Calculated properties

r2SCAN+rVV10 gives the band of the Si-H stretch of SiH bonded to Ge and two Si (one mode per cell) at the reacting site before the step H* + H* → H2(g) (at the two atoms of one dimer (Si-H and Ge-H)) on otherwise uncovered (001) face of silicon in its 2×1 reconstruction (2.4 nm² per periodic cell) a mean bond distance of the stretching bonds of 1.490 angstrom and a Cartesian force constant of the bonded pair projected onto the bond axis of 16.4 eV/Å².
PBEsol predicts that the band of the symmetric Hf-Cl stretch of Cl bonded to Hf (one mode per cell) at the reacting site after the step Ge-H* + HfCl4 → Ge-HfCl3* + HCl on hydrogen-terminated germanium (111) with one hydrogen atom on every surface atom (1.2 nm² per periodic cell) (remark: the product may have lower forms) has a mean bond distance of the stretching bonds of 2.294 angstrom.
HSE06-D3(BJ) predicts that the band of the symmetric N-H stretch of weakly hydrogen-bonded NH2 bonded to Si (the higher in wavenumber of 2 such; 3 modes per cell) at the reacting site before the step N-H* + HfCl4 → N-HfCl3* + HCl on NH2-terminated α-cristobalite SiO2(101) (4.9 NH2/nm²) (1.6 nm² per periodic cell) (remark: one of several forms of this termination) has a mean bond distance of the stretching bonds of 1.013 angstrom.
r2SCAN+rVV10 gives the band of the Hf-Cl stretch of Cl bonded to Hf (one mode per cell) at the reacting site after the step O-H* + O-HfCl3* → (O)2HfCl2* + HCl (earlier: HfCl4 binds at O-H and loses Cl as HCl) on hydroxylated α-Al2O3(0001) slab bearing 15.3 bridging OH per square nanometer of surface (1.4 nm² per periodic cell) (remark: the product may have lower forms) a mean bond distance of the stretching bonds of 2.407 angstrom and a Cartesian force constant of the bonded pair projected onto the bond axis of 10.0 eV/Å².
r2SCAN+rVV10 gives the band of the symmetric C-H stretch of CH3 bonded to C (mixed with the antisymmetric C-H stretch of CH3 bonded to O; 2 modes per cell) at the reacting site after the step N-H* + Hf(MeCp)2Me(OMe) → N-Hf(MeCp)2(OMe)* + CH4 on β-Si3N4(0001) surface terminated with 6.0 NH2 and 6.0 NH per nm² (1.5 nm² per periodic cell) (remark: the product may have lower forms) a mean bond distance of the stretching bonds of 1.094 angstrom and a Cartesian force constant of the bonded pair projected onto the bond axis of 29.5 eV/Å².
rev-vdW-DF2 gives the band of the symmetric C-H stretch of CH3 bonded to N (2 modes per cell) at the reacting site after the step O-H* + SiMe2(NMe2)2 → O-SiMe2(NMe2)* + HNMe2 on hydroxylated monoclinic HfO2(-111), with 2.3 terminal OH and 2.3 bridging OH per nm² (1.3 nm² cell) (remark: the product may have lower forms) a mean bond distance of the stretching bonds of 1.105 angstrom.